Calculated properties

Q: What does r2SCAN give for tetragonal LaPt3Ge (P4mm, No. 99)?
A: The unscreened plasma energy of free electrons is 4.42 eV, the least unscreened plasma energy over polarisations is 3.98 eV, the lowest plasmon is 12.89 eV, the plasmonic quality −ε1/ε2 at 633 nm is 0.35, the sunlight absorbed by an opaque piece is 41 % and the daylight through a 10 nm film is 27 %.

Q: What does r2SCAN shifted to the HSE06 gap give for trigonal RbAgCeF6 (P312, No. 149)?
A: The onset of direct absorption at 1 per μm is 3.25 eV, the computed onset above band gap is 0.21 eV, the onset of direct absorption at 10 per μm is 3.28 eV, the direct absorption at 589 nm is 0.00 per μm and the efficiency of an ideal solar cell 0.5 μm thick by direct absorption is 1.7 %.